trigonal NbSi3C4 (P3m1), neutral interstitial Li, 32-atom cell, from the pure elements by GGA-PBEsol => formation enthalpy 0.72 eV
monoclinic HfZrS3Se (Pm), Cl replacing S (site 3 of 3), 1 in 12 by GGA-PBE => theoretical largest energy gap near the Fermi level 0.787 eV, theoretical ε(lowest unoccupied) − ε(highest occupied) 0.000 eV
3R-MoS2 (R3m) by DFT-LDA => theoretical E_gap 0.68 eV
monoclinic ZrTiSi4 (0 1 0) (P21/m), 7.3 Å film by GGA-PBE => surface energy σ 1.54 J m-2
orthorhombic MgGeCS (Pmm2) by GGA-PBEsol => electron effective mass m* 0.37 m_e
Hf2ZrS6, sheet by HSE03 => ionization energy 6.79 eV
NaCdSb (Pnma), Cu substituting for Cd, 1 in 8 by MACE-MPA-0+D3(BJ) (machine-learned potential) => substitution energy E_sub 0.51 eV
bct Sn (1 1 0) (I4/mmm), 10.0 Å film by GGA-PBE => average nearest-neighbor distance ⟨dNN⟩ 3.211 angstrom, slab thickness between the outermost nuclei 7.299 angstrom, shortest interatomic contact 3.211 angstrom
WSe2, Nb replacing W in a sheet, 11.1% Nb by GGA-PBE (remark: doubtful: the moment doesn't fit the electron count, so bands are partly filled on this k-mesh) => total magnetic moment per cell 0.549 μB, maximum local spin moment 0.123 μB
alpha-Ga2O3 (0001) (R-3c), 6.7 Å film by HSE06@PBE => theoretical E_gap 4.87 eV [lab value: bulk Ga2O3 (α, corundum, R-3c): band gap = 5.1 eV]
cubic Al3GaSb4 (P-43m) by SevenNet-l3i5 (machine-learned potential) => atomic volume 30.1 Å³ per atom
rhombohedral SnSi5C6 (R3), Bi replacing Sn, 1 in 4 by GGA-PBEsol => length of lattice vector a 5.492 angstrom, cell length c 15.55 angstrom, average distance from the impurity site to the 4 nearest atoms 2.247 angstrom, per-atom volume change ΔV/V0 1.077 %
monoclinic TaW2Si6 (C2/m), Hf replacing Ta, 1 in 5 by PET-OMat-S (machine-learned potential) => substitution energy E_sub 0.38 eV
GeSi2 (Imm2), (010) surface, 11.7 Å film, hydrogen-capped by GGA-PBE => EA 3.40 eV
trigonal Hf2NbCN2 (P3m1), neutral C self-interstitial, 24-atom cell by r²SCAN => largest displacement of a host atom 0.221 angstrom
CuAu-ordered GaAlAs2, P replacing As, 1 in 16 by HSE06@PBE => theoretical largest energy gap near the Fermi level 1.804 eV, theoretical ε(lowest unoccupied) − ε(highest occupied) 1.804 eV
orthorhombic Hf2NbN3 (0 0 1) (Cmcm), 6.7 Å film by DFT-LDA => N(E) within ~0.2 eV of EF 0.411 states/eV per atom
Mg4AlSb (R-3m) by DFT-LDA => theoretical E_gap 0.00 eV
Si4Ge3C (P-43m), P substituting for Ge, 1 in 12 by GFN1-xTB (tight binding) => N(E) within ~0.4 eV of EF 0.117 states/eV per atom
Co, (0001) film, about 8 Å thick, with Cu for the outermost Co by r²SCAN => N(E) within ~0.2 eV of EF 0.484 states/eV per atom, spin polarisation near the Fermi level -39.12 %, maximum local spin moment 1.825 μB
Ag5CuSn2 (Pm), Cd substituting for Sn (site 4 of 4), 25% Cd by r²SCAN+D3(BJ) => N(E) within ~0.4 eV of EF 0.282 states/eV per atom
ReSSe (P-6m2) by PBE+D3(BJ) => atomic volume 17.8 Å³ per atom
trigonal InGa3Se4 (P3m1), neutral Ga monovacancy (site 1 of 3), 32-atom cell by PBE+D3 => theoretical largest energy gap near the Fermi level 0.512 eV, theoretical ε(lowest unoccupied) − ε(highest occupied) 0.000 eV
rock salt SnTe (1 1 0) (Fm-3m), 11.3 Å film by DFT-LDA (remark: doubtful: it includes the strain energy of another functional's geometry) => surface energy σ 0.53 J m-2